First-principles data

Compound & Space group & Functional & Result & experiment \\
\hline
Pb1 Pt6 Si2 & P$\bar{6}$ & r2SCAN meta-GGA & calculated density 16.53 g/cm^3; average nearest-neighbor distance ⟨d$_{NN}$⟩ 2.516 Å; unit-cell edge length a 6.796 Å; c-axis length 3.602 Å; average distance from the Pb site to its 3 nearest neighbors 2.699 Å & - \\
ZrNb2N3 & P-3m1 & r2SCAN meta-GGA & calculated density 7.927 g/cm^3; average nearest-neighbor distance ⟨d$_{NN}$⟩ 2.226 Å; unit-cell edge length a 3.155 Å; c-axis length 7.753 Å; average distance from the Zr site to its 6 nearest neighbors 2.262 Å & - \\
titanium orthosilicate (TiSiO$_4$) & P321 & r2SCAN meta-GGA & calculated density 2.098 g/cm^3; average nearest-neighbor distance ⟨d$_{NN}$⟩ 1.694 Å; unit-cell edge length a 5.250 Å; c-axis length 9.279 Å; average distance from the Ti site to its 4 nearest neighbors 1.807 Å & - \\
Mo4N3 & I4/mmm & DFT (PBEsol) & calculated density 9.422 g/cm^3; average nearest-neighbor distance ⟨d$_{NN}$⟩ 2.106 Å; unit-cell edge length a 4.229 Å; c-axis length 8.394 Å; mean distance between the Mo site and its first-shell neighbors 2.122 Å & - \\
copper bismuthate (Bi$_2$CuO$_4$) & I4/mmm & DFT (PBE) & calculated density 9.149 g/cm^3; average nearest-neighbor distance ⟨d$_{NN}$⟩ 2.199 Å; unit-cell edge length a 3.969 Å; c-axis length 12.57 Å; average distance from the Bi site to its 4 nearest neighbors 2.361 Å & Bi2CuO4 (kusachiite, P4/ncc): density 8.5 g/cm³ \\
CaNTe3 & R-3 & PBE+D3(BJ) & calculated density 5.233 g/cm^3; average nearest-neighbor distance ⟨d$_{NN}$⟩ 2.287 Å; unit-cell edge length a 6.734 Å; c-axis length 21.18 Å; mean distance between the Te site and its first-shell neighbors 2.084 Å & - \\
Cd1 Hg3 S4 & P3m1 & DFT (PBE) & calculated density 6.562 g/cm^3; average nearest-neighbor distance ⟨d$_{NN}$⟩ 2.584 Å; unit-cell edge length a 4.226 Å; c-axis length 13.79 Å; average distance from the Hg site to its 4 nearest neighbors 2.591 Å & - \\
Ge1 O4 Si1 & P6$_3$ & DFT (PBE) & calculated density 2.677 g/cm^3; average nearest-neighbor distance ⟨d$_{NN}$⟩ 1.645 Å; unit-cell edge length a 5.136 Å; c-axis length 8.944 Å & - \\
Al1 As2 Nb1 Tl1 & P$\bar{4}$m2 & DFT (PBEsol) & calculated density 6.708 g/cm^3; average nearest-neighbor distance ⟨d$_{NN}$⟩ 2.686 Å; unit-cell edge length a 3.830 Å; c-axis length 8.000 Å; average distance from the Nb site to its 8 nearest neighbors 2.668 Å & - \\
calcium fluoride (CaF$_2$) & P4/mmm & DFT (PBEsol) & calculated density 3.214 g/cm^3; average nearest-neighbor distance ⟨d$_{NN}$⟩ 2.367 Å; unit-cell edge length a 3.685 Å; c-axis length 2.970 Å; shortest Ca nearest-neighbor distance 2.367 Å & CaF2 (Fm-3m): density 3.18 g/cm³ (natural) \\
GaVCGe & R3m & DFT (PBEsol) & calculated density 5.631 g/cm^3; average nearest-neighbor distance ⟨d$_{NN}$⟩ 2.018 Å; unit-cell edge length a 3.217 Å; c-axis length 20.27 Å; average distance from the Ga site to its 3 nearest neighbors 1.945 Å & - \\
Al3 Ga1 N4 & Cc & DFT (PBEsol) & calculated density 4.014 g/cm^3; average nearest-neighbor distance ⟨d$_{NN}$⟩ 1.896 Å; unit-cell edge length a 6.257 Å; cell length b 10.84 Å; c-axis length 5.933 Å; conventional-cell β 121.8 deg & - \\
Mg3 P4 Sb2 & P$\bar{4}$3m & r2SCAN meta-GGA & calculated density 3.180 g/cm^3; average nearest-neighbor distance ⟨d$_{NN}$⟩ 2.637 Å; unit-cell edge length a 6.126 Å; average distance from the Mg site to its 4 nearest neighbors 2.643 Å & - \\
Si9 Sn1 & R3m & DFT (PBE) & calculated density 2.833 g/cm^3; average nearest-neighbor distance ⟨d$_{NN}$⟩ 2.384 Å; unit-cell edge length a 3.943 Å; c-axis length 48.52 Å; average distance from the Sn site to its 4 nearest neighbors 2.539 Å & - \\
Bi2 I2 Sb1 Ta1 & P$\bar{6}$m2 & PBE+D3(BJ) & calculated density 9.469 g/cm^3; average nearest-neighbor distance ⟨d$_{NN}$⟩ 3.072 Å; unit-cell edge length a 3.590 Å; c-axis length 15.31 Å; average distance from the Bi site to its 4 nearest neighbors 3.141 Å & - \\
cadmium selenide (CdSe) & P6$_3$mc & DFT (PBE) & calculated density 5.341 g/cm^3; average nearest-neighbor distance ⟨d$_{NN}$⟩ 2.683 Å; unit-cell edge length a 4.384 Å; c-axis length 35.74 Å; average distance from the Cd site to its 4 nearest neighbors 2.683 Å & CdSe (hexagonal, class 6mm, P63mc): density 5.68 g/cm³ \\